- hexagonal zinc telluride in P6_422, hexagonal: GW (G₀W₀@PBE) calculated lowest direct bandgap 0.964 eV [experimental value: ZnTe (F-43m): band gap 2.26 eV (298 K)]
- rhombohedral ordered In1.5Ga0.5O3 in R3, rhombohedral, biaxial ε_∥ = +2%, (0001) plane: HSE06@PBE calculated lowest direct bandgap 2.812 eV
- tetragonal sodium lanthanum titanate in I-42m, tetragonal: DFT (r2SCAN) calculated lowest direct bandgap 2.558 eV
- tetragonal ordered ZnS0.5Se0.5 in P-4m2, tetragonal, biaxial ε_∥ = +0.8%, (110) plane: GW (G₀W₀@PBEsol) calculated lowest direct bandgap 2.317 eV
- rhombohedral CdGaInO4 in R3m, rhombohedral, at the lattice parameters of InGaZnO4: RPBE calculated lowest direct bandgap 0.996 eV
- cubic In4ZnMgO8 in F-43m, cubic, biaxial ε_∥ = -3%, (001) plane: rSCAN calculated lowest direct bandgap 2.077 eV
- Cs2ScTlCl6 in Fm-3m, -0.8% biaxial strain in the (001) plane: hybrid DFT (HSE06) calculated lowest direct bandgap 4.473 eV
- trigonal In4Te2SeS in P3m1, trigonal: HSE06@PBE calculated lowest direct bandgap 0.498 eV